Calculations on CrBiBPTe6 (No. 4) with r²SCAN+rVV10 yield a formation energy of -0.2 eV per atom.

Calculations on Ta2O2N (No. 11) (treated as non-magnetic) with r2SCAN yield a formation energy of -1.8 eV per atom.

With PBEsol, we obtain for Cr2La3N6 (No. 139) a formation energy of -1.2 eV per atom.

With r2SCAN, we obtain for YCrMoN4 (P-1) a formation energy of -0.9 eV per atom.

Calculations on PdNb5 (No. 65) with r2SCAN yield a formation energy of -0.1 eV per atom.

Calculations on OsLuTm4Te4 (No. 2) with r²SCAN+rVV10 yield a formation energy of -1.3 eV per atom.

With r2SCAN, we obtain for Mn2Li2GeO5 (No. 36) a formation energy of -2.0 eV per atom.

Calculations on GaNiFe2 (No. 129) with r2SCAN yield a formation energy of -0.2 eV per atom.

Calculations on Sn2SbO6 (No. 2) (treated as non-magnetic) with r²SCAN+rVV10 yield a formation energy of -1.8 eV per atom.

Calculations on Mn2LiN3 (No. 36) with r2SCAN yield a formation energy of -0.4 eV per atom.

Calculations on NiBi2SiS6 (No. 2) with r²SCAN+rVV10 yield a formation energy of -0.5 eV per atom.

With r²SCAN+rVV10, we obtain for VRhS4 (No. 14) a formation energy of -0.8 eV per atom.

Calculations on RhNa3O2 (No. 72) with r2SCAN yield a formation energy of -1.1 eV per atom.

With r²SCAN+U, we obtain for RhSc3FeCu3O9 (No. 156) a formation energy of -2.3 eV per atom.

With r2SCAN, we obtain for CuIr2Ta9 (No. 165) a formation energy of -0.3 eV per atom.

Calculations on Ti2Ni3As4 (P3m1) with r²SCAN+rVV10 yield a formation energy of -0.6 eV per atom.